DFT-r2SCAN run on Ag6TeSe6 (space group R-3m) (remark: without LO-TO splitting) finished: highest zone-center phonon = 204 cm-1
DFT-r2SCAN run on Mg2Pb3S5 (space group R-3m) (remark: without LO-TO splitting) finished: highest zone-center phonon = 324 cm-1
PBEsol+D3(BJ) run on BaMgOS (space group P63mc) (remark: without LO-TO splitting) finished: highest zone-center phonon = 651 cm-1
r2SCAN+D3(BJ) run on LiSeO3F (space group C2/m), on the lattice of LiSO3F (remark: without LO-TO splitting) finished: highest zone-center phonon = 1021 cm-1
HSE12 run on CdSe (space group P42/mnm), +1.2% shear strain between [110] and [001] (remark: without LO-TO splitting) finished: highest zone-center phonon = 192 cm-1
DFT-PBEsol run on NiAuBi2 (space group P-3m1) (remark: doubtful: differences from other cells or methods may come from unequal k-meshes, smearings or other settings; without LO-TO splitting) finished: highest zone-center phonon = 184 cm-1
DFT-r2SCAN run on BaCdH2O2At2 (space group Cm) (remark: without LO-TO splitting) finished: highest zone-center phonon = 3729 cm-1
DFT-r2SCAN run on Cu2HgSiSe4 (space group I-42m) (remark: without LO-TO splitting) finished: highest zone-center phonon = 406 cm-1
DFT-r2SCAN run on MoCo5 (space group P-62m) (remark: doubtful; without LO-TO splitting) finished: highest zone-center phonon = 257 cm-1
PET-OMAD-S (machine-learned potential) run on CaLiAs (space group I4/mmm) (remark: without LO-TO splitting) finished: highest zone-center phonon = 365 cm-1
DFT-PBEsol run on SrPtAs2 (space group P2/m) (remark: without LO-TO splitting) finished: highest zone-center phonon = 236 cm-1
DFT-r2SCAN run on Ba3Zn2P4 (space group C2/m) (remark: without LO-TO splitting) finished: highest zone-center phonon = 414 cm-1
DFT-HSE06 run on Sc3AlSi2 (space group Immm), +3.38% shear strain between [100] and [010] (remark: without LO-TO splitting) finished: highest zone-center phonon = 393 cm-1
DFT-PBEsol run on ZrTiNi (space group P4/nmm) (remark: without LO-TO splitting) finished: highest zone-center phonon = 297 cm-1
MACE-MPA-0 (machine-learned potential) run on CrCuTe4 (space group P2/m), -1.5% biaxial strain in the (100) plane (remark: without LO-TO splitting) finished: highest zone-center phonon = 211 cm-1
DFT-HSE06 run on CdLa3O (space group Pm-3m), -1% uniaxial strain along [110] (remark: without LO-TO splitting) finished: highest zone-center phonon = 344 cm-1